Simulation summary

* H interstitial defect in amorphous InGaZnO$_4$, 168-atom sample no. 8: r²SCAN + transition-state theory (remark: a learned potential made the glass; the activation energy is too high, to judge by measurements; corrected for the glass's own relaxation) common logarithm of the defect's diffusion coefficient in cm² s⁻¹, charge state +1, 100 °C -18.9, common logarithm of the defect's diffusion coefficient in cm² s⁻¹, charge state +1, 200 °C -15.5, common logarithm of the defect's diffusion coefficient in cm² s⁻¹, charge state +1, 300 °C -13.2, common logarithm of the defect's diffusion coefficient in cm² s⁻¹, charge state +1, 400 °C -11.6